hexagonal IrMg4RhSn2 [No. 187] by r2SCAN meta-GGA => width of hyperbolic range 0.26 eV, mean interband ε2 from 800 to 2500 nm 16
tetragonal CuTiZn [No. 129] by r2SCAN meta-GGA => width of hyperbolic range 0.00 eV, mean interband ε2 from 800 to 2500 nm 36
monoclinic Au3Sb2Sn2 [No. 12] by r2SCAN+rVV10 => width of hyperbolic range 0.00 eV, mean interband ε2 from 800 to 2500 nm 48
orthorhombic Ho6Ni2Sn [No. 71] by r2SCAN meta-GGA => width of hyperbolic range 0.00 eV, mean interband ε2 from 800 to 2500 nm 38
tetragonal AlCrPt6 [No. 123] by r2SCAN meta-GGA => width of hyperbolic range 0.00 eV, mean interband ε2 from 800 to 2500 nm 42
tetragonal CoMnTa4 [No. 97] by r2SCAN meta-GGA => width of hyperbolic range 0.00 eV, mean interband ε2 from 800 to 2500 nm 56
Mg3Rh4Bi [R-3m] by r2SCAN meta-GGA => width of hyperbolic range 0.00 eV, mean interband ε2 from 800 to 2500 nm 28
rhombohedral NiPt2Zn4 [No. 166] by r2SCAN meta-GGA => width of hyperbolic range 0.00 eV, mean interband ε2 from 800 to 2500 nm 38